First-principles data

binary-encounter-Bethe (BEB) theory on Hartree-Fock orbitals with an ωB97M-V threshold gives gaseous BMe2(NEt2) (name: (diethylamino)dimethylborane) (remark: not checked against measurements) a total electron-impact ionization cross section at 70 eV of 20.4 Å², a total electron-impact ionization cross section at 100 eV of 19.9 Å², a total electron-impact ionization cross section at 200 eV of 15.8 Å², a total electron-impact ionization cross section at 500 eV of 9.24 Å² and a total electron-impact ionization cross section at 1000 eV of 5.59 Å².

binary-encounter-Bethe (BEB) theory on Hartree-Fock orbitals with an ωB97M-V threshold gives gaseous V(O)Me2 (name: dimethyloxovanadium) (remark: not checked against measurements; Hartree-Fock's electronic state may differ from DFT's) a total electron-impact ionization cross section at 70 eV of 10.7 Å², a total electron-impact ionization cross section at 100 eV of 10.6 Å², a total electron-impact ionization cross section at 200 eV of 8.70 Å², a total electron-impact ionization cross section at 500 eV of 5.26 Å² and a total electron-impact ionization cross section at 1000 eV of 3.23 Å².

binary-encounter-Bethe (BEB) theory on Hartree-Fock orbitals with an ωB97M-V threshold gives gaseous InH2(hmds) (name: (bis(trimethylsilyl)amido)dihydridoindium) (remark: not checked against measurements) a total electron-impact ionization cross section at 70 eV of 29.8 Å², a total electron-impact ionization cross section at 100 eV of 28.9 Å², a total electron-impact ionization cross section at 200 eV of 22.8 Å², a total electron-impact ionization cross section at 500 eV of 13.4 Å² and a total electron-impact ionization cross section at 1000 eV of 8.11 Å².

binary-encounter-Bethe (BEB) theory on Hartree-Fock orbitals with an ωB97M-V threshold predicts that gaseous FeCl(CO)2 (name: dicarbonylchloroiron) (remark: not checked against measurements; Hartree-Fock's electronic state may differ from DFT's; a ground state's spin is unsure) has a total electron-impact ionization cross section at 70 eV of 10.7 Å², a total electron-impact ionization cross section at 100 eV of 10.9 Å², a total electron-impact ionization cross section at 200 eV of 9.27 Å², a total electron-impact ionization cross section at 500 eV of 5.85 Å² and a total electron-impact ionization cross section at 1000 eV of 3.67 Å².

binary-encounter-Bethe (BEB) theory on Hartree-Fock orbitals with an ωB97M-V threshold predicts that gaseous NbH4 (name: niobium tetrahydride) (remark: not checked against measurements; Hartree-Fock's electronic state may differ from DFT's) has a total electron-impact ionization cross section at 70 eV of 6.94 Å², a total electron-impact ionization cross section at 100 eV of 6.56 Å², a total electron-impact ionization cross section at 200 eV of 5.02 Å², a total electron-impact ionization cross section at 500 eV of 2.88 Å² and a total electron-impact ionization cross section at 1000 eV of 1.73 Å².

binary-encounter-Bethe (BEB) theory on Hartree-Fock orbitals with an ωB97M-V threshold predicts that gaseous GeMe2(NH2)2 (name: diaminodimethylgermane) (remark: not checked against measurements) has a total electron-impact ionization cross section at 70 eV of 14.2 Å², a total electron-impact ionization cross section at 100 eV of 13.8 Å², a total electron-impact ionization cross section at 200 eV of 10.9 Å², a total electron-impact ionization cross section at 500 eV of 6.36 Å² and a total electron-impact ionization cross section at 1000 eV of 3.84 Å².

binary-encounter-Bethe (BEB) theory on Hartree-Fock orbitals with an ωB97M-V threshold predicts that gaseous Ti(NHMe)4 (name: tetrakis(methylamido)titanium) (remark: not checked against measurements; Hartree-Fock's electronic state may differ from DFT's) has a total electron-impact ionization cross section at 70 eV of 24.9 Å², a total electron-impact ionization cross section at 100 eV of 24.4 Å², a total electron-impact ionization cross section at 200 eV of 19.6 Å², a total electron-impact ionization cross section at 500 eV of 11.6 Å² and a total electron-impact ionization cross section at 1000 eV of 7.05 Å².

binary-encounter-Bethe (BEB) theory on Hartree-Fock orbitals with an ωB97M-V threshold gives gaseous MoSCl (name: chlorosulfidomolybdenum) (remark: not checked against measurements; Hartree-Fock's electronic state may differ from DFT's) a total electron-impact ionization cross section at 70 eV of 11.3 Å², a total electron-impact ionization cross section at 100 eV of 10.8 Å², a total electron-impact ionization cross section at 200 eV of 8.34 Å², a total electron-impact ionization cross section at 500 eV of 4.81 Å² and a total electron-impact ionization cross section at 1000 eV of 2.90 Å².

binary-encounter-Bethe (BEB) theory on Hartree-Fock orbitals with an ωB97M-V threshold gives gaseous MoCl4(OMe) (name: tetrachloro(methoxo)molybdenum) (remark: not checked against measurements; its ionization threshold is unsure; Hartree-Fock's electronic state may differ from DFT's) a total electron-impact ionization cross section at 70 eV of 19.7 Å², a total electron-impact ionization cross section at 100 eV of 19.3 Å², a total electron-impact ionization cross section at 200 eV of 15.4 Å², a total electron-impact ionization cross section at 500 eV of 9.05 Å² and a total electron-impact ionization cross section at 1000 eV of 5.49 Å².

binary-encounter-Bethe (BEB) theory on Hartree-Fock orbitals with an ωB97M-V threshold gives gaseous AlMe2(StBu) (name: (tert-butanethiolato)dimethylaluminium) (remark: not checked against measurements) a total electron-impact ionization cross section at 70 eV of 23.2 Å², a total electron-impact ionization cross section at 100 eV of 22.2 Å², a total electron-impact ionization cross section at 200 eV of 17.2 Å², a total electron-impact ionization cross section at 500 eV of 9.84 Å² and a total electron-impact ionization cross section at 1000 eV of 5.91 Å².

binary-encounter-Bethe (BEB) theory on Hartree-Fock orbitals with an ωB97M-V threshold gives gaseous Rh(O2CH) (name: (formato)rhodium) (remark: not checked against measurements; Hartree-Fock's electronic state may differ from DFT's) a total electron-impact ionization cross section at 70 eV of 10.3 Å², a total electron-impact ionization cross section at 100 eV of 10.4 Å², a total electron-impact ionization cross section at 200 eV of 8.89 Å², a total electron-impact ionization cross section at 500 eV of 5.55 Å² and a total electron-impact ionization cross section at 1000 eV of 3.45 Å².

binary-encounter-Bethe (BEB) theory on Hartree-Fock orbitals with an ωB97M-V threshold gives gaseous RuH2(PF3)3 (name: dihydridotris(trifluorophosphine)ruthenium) (remark: not checked against measurements; Hartree-Fock's electronic state may differ from DFT's) a total electron-impact ionization cross section at 70 eV of 18.7 Å², a total electron-impact ionization cross section at 100 eV of 19.9 Å², a total electron-impact ionization cross section at 200 eV of 18.0 Å², a total electron-impact ionization cross section at 500 eV of 11.7 Å² and a total electron-impact ionization cross section at 1000 eV of 7.44 Å².

binary-encounter-Bethe (BEB) theory on Hartree-Fock orbitals with an ωB97M-V threshold gives gaseous BeCl (name: beryllium monochloride) (remark: not checked against measurements) a total electron-impact ionization cross section at 70 eV of 5.31 Å², a total electron-impact ionization cross section at 100 eV of 4.95 Å², a total electron-impact ionization cross section at 200 eV of 3.70 Å², a total electron-impact ionization cross section at 500 eV of 2.08 Å² and a total electron-impact ionization cross section at 1000 eV of 1.24 Å².

binary-encounter-Bethe (BEB) theory on Hartree-Fock orbitals with an ωB97M-V threshold predicts that gaseous FeI2(CO)2 (name: dicarbonyldiiodoiron) (remark: not checked against measurements; its ionization threshold is unsure; Hartree-Fock's electronic state may differ from DFT's; a ground state's spin is unsure) has a total electron-impact ionization cross section at 70 eV of 17.7 Å², a total electron-impact ionization cross section at 100 eV of 16.9 Å², a total electron-impact ionization cross section at 200 eV of 13.3 Å², a total electron-impact ionization cross section at 500 eV of 7.93 Å² and a total electron-impact ionization cross section at 1000 eV of 4.86 Å².

binary-encounter-Bethe (BEB) theory on Hartree-Fock orbitals with an ωB97M-V threshold gives gaseous MoO(OH)2 (name: dihydroxooxomolybdenum) (remark: not checked against measurements; Hartree-Fock's electronic state may differ from DFT's; a ground state's spin is unsure) a total electron-impact ionization cross section at 70 eV of 8.72 Å², a total electron-impact ionization cross section at 100 eV of 8.95 Å², a total electron-impact ionization cross section at 200 eV of 7.71 Å², a total electron-impact ionization cross section at 500 eV of 4.84 Å² and a total electron-impact ionization cross section at 1000 eV of 3.02 Å².

binary-encounter-Bethe (BEB) theory on Hartree-Fock orbitals with an ωB97M-V threshold gives gaseous WF4(NH2) (name: amidotetrafluorotungsten) (remark: not checked against measurements; Hartree-Fock's electronic state may differ from DFT's) a total electron-impact ionization cross section at 70 eV of 8.82 Å², a total electron-impact ionization cross section at 100 eV of 9.48 Å², a total electron-impact ionization cross section at 200 eV of 8.69 Å², a total electron-impact ionization cross section at 500 eV of 5.73 Å² and a total electron-impact ionization cross section at 1000 eV of 3.65 Å².

binary-encounter-Bethe (BEB) theory on Hartree-Fock orbitals with an ωB97M-V threshold gives gaseous Pt(C2H4)(CO)3 (name: tricarbonyl(ethylene)platinum) (remark: not checked against measurements; Hartree-Fock's electronic state may differ from DFT's) a total electron-impact ionization cross section at 70 eV of 18.0 Å², a total electron-impact ionization cross section at 100 eV of 18.1 Å², a total electron-impact ionization cross section at 200 eV of 15.2 Å², a total electron-impact ionization cross section at 500 eV of 9.30 Å² and a total electron-impact ionization cross section at 1000 eV of 5.74 Å².

binary-encounter-Bethe (BEB) theory on Hartree-Fock orbitals with an ωB97M-V threshold gives gaseous Ga(SH) (name: (sulfanyl)gallium) (remark: not checked against measurements) a total electron-impact ionization cross section at 70 eV of 7.62 Å², a total electron-impact ionization cross section at 100 eV of 7.10 Å², a total electron-impact ionization cross section at 200 eV of 5.42 Å², a total electron-impact ionization cross section at 500 eV of 3.22 Å² and a total electron-impact ionization cross section at 1000 eV of 2.01 Å².

binary-encounter-Bethe (BEB) theory on Hartree-Fock orbitals with an ωB97M-V threshold predicts that gaseous LaO(OH) (name: hydroxooxolanthanum) (remark: not checked against measurements; Hartree-Fock's electronic state may differ from DFT's) has a total electron-impact ionization cross section at 70 eV of 9.42 Å², a total electron-impact ionization cross section at 100 eV of 9.34 Å², a total electron-impact ionization cross section at 200 eV of 7.64 Å², a total electron-impact ionization cross section at 500 eV of 4.60 Å² and a total electron-impact ionization cross section at 1000 eV of 2.81 Å².

binary-encounter-Bethe (BEB) theory on Hartree-Fock orbitals with an ωB97M-V threshold gives gaseous Pt(CO)2(SMe2) (name: dicarbonyl(dimethyl sulfide)platinum) (remark: not checked against measurements; Hartree-Fock's electronic state may differ from DFT's) a total electron-impact ionization cross section at 70 eV of 20.2 Å², a total electron-impact ionization cross section at 100 eV of 20.0 Å², a total electron-impact ionization cross section at 200 eV of 16.3 Å², a total electron-impact ionization cross section at 500 eV of 9.81 Å² and a total electron-impact ionization cross section at 1000 eV of 6.01 Å².

binary-encounter-Bethe (BEB) theory on Hartree-Fock orbitals with an ωB97M-V threshold gives gaseous SnH2(CO) (name: carbonyldihydridotin) (remark: not checked against measurements) a total electron-impact ionization cross section at 70 eV of 7.79 Å², a total electron-impact ionization cross section at 100 eV of 7.29 Å², a total electron-impact ionization cross section at 200 eV of 5.52 Å², a total electron-impact ionization cross section at 500 eV of 3.16 Å² and a total electron-impact ionization cross section at 1000 eV of 1.90 Å².

binary-encounter-Bethe (BEB) theory on Hartree-Fock orbitals with an ωB97M-V threshold predicts that gaseous Ti(OiPr)4 (name: tetraisopropoxotitanium (TTIP)) (remark: not checked against measurements; Hartree-Fock's electronic state may differ from DFT's) has a total electron-impact ionization cross section at 70 eV of 39.2 Å², a total electron-impact ionization cross section at 100 eV of 39.1 Å², a total electron-impact ionization cross section at 200 eV of 32.0 Å², a total electron-impact ionization cross section at 500 eV of 19.2 Å² and a total electron-impact ionization cross section at 1000 eV of 11.8 Å².

binary-encounter-Bethe (BEB) theory on Hartree-Fock orbitals with an ωB97M-V threshold predicts that gaseous Sn(OtBu)4 (name: tetrakis(tert-butoxo)tin) (remark: not checked against measurements) has a total electron-impact ionization cross section at 70 eV of 50.1 Å², a total electron-impact ionization cross section at 100 eV of 49.5 Å², a total electron-impact ionization cross section at 200 eV of 40.0 Å², a total electron-impact ionization cross section at 500 eV of 23.8 Å² and a total electron-impact ionization cross section at 1000 eV of 14.5 Å².

binary-encounter-Bethe (BEB) theory on Hartree-Fock orbitals with an ωB97M-V threshold gives gaseous CrH2 (name: chromium dihydride) (remark: not checked against measurements; its ionization threshold is unsure; Hartree-Fock's electronic state may differ from DFT's) a total electron-impact ionization cross section at 70 eV of 5.29 Å², a total electron-impact ionization cross section at 100 eV of 5.03 Å², a total electron-impact ionization cross section at 200 eV of 3.99 Å², a total electron-impact ionization cross section at 500 eV of 2.42 Å² and a total electron-impact ionization cross section at 1000 eV of 1.49 Å².